Simulation summary

Formula  Symmetry  Method  CBM effective mass [m0]
Li3GaAs2  Ibam  r2SCAN  0.34
Bi2AlS4Cl  C2/m, No. 12  r2SCAN+rVV10  0.38
BaMo2O2(P2O7)2  P21/c  r2SCAN+U  6.90
HoMoO4F  P21/c  r2SCAN  3.90
K2ZrV2O8  P-3, No. 147  r2SCAN  2.50
CsBiCr2O8  C2/m, No. 12  r2SCAN  1.40
Cs2TiI5  I4mm, No. 107  r2SCAN+U+rVV10  22.00
LiPuCl5  C2/c, No. 15  r2SCAN+rVV10  24.00